compound, system, functional, remark, result
the reaction CH2NH* → CHNH* + H* on Al-terminated D023-ZrAl3(110), -, RPBE//rev-vdW-DF2, -, "intrinsic activation energy of the surface step, from the adsorbed reactant 0.87 eV; E_a,app (from the gas-phase reactant) -0.21 eV"
Si-C bond oxidation of Si(OH)2F-CH2SiH3 (cluster model for SiC or SiCO) by aqueous H2O2, "extra explicit H2O: 3, etchant: 1 mol/L, reaction type: multistep oxidation", ωB97M-V/SMD//B3LYP-D4, "this method missed its lab check; probably too high, as this functional overestimates saddles with a long O-O bond", "G(TS2) − G(separated reactants), C–O forming, Si–C breaking, O–O breaking, H transfer, 25 °C 143.9 kJ mol⁻¹"
Si–H bond-breaking reaction of the model silicon cluster Si(SiH3)3-H with water in the aqueous phase, "associative route in pure H₂O, 4 explicit waters in addition to the reactants", r2SCAN-D4/SMD//B3LYP-D4, this method missed its lab check; the change with temperature is unreliable, log10 of the Eyring rate constant per bond (s⁻¹) in pure water at 80 °C -5.1; log10 of the Eyring rate constant per bond (s⁻¹) in pure water at 160 °C -3.6
adsorbate-free β-Ga2O3(010), "Si atom (in SiH3; bonded to 3 H, and to O of the surface) of reacted SiH4 (split into SiH3 (on O) and H (on Ga)), at a coverage of 0.73/nm²", HSE06 ΔSCF on r2SCAN+rVV10 geometries, "its lab check passed, but had no case like this; the surface is metastable, as it has a lower form; other products may be lower", "Si 2p3/2 binding energy (referenced to the vacuum level of the adsorbate-free surface, calibrated to one measured line) 107.18 eV"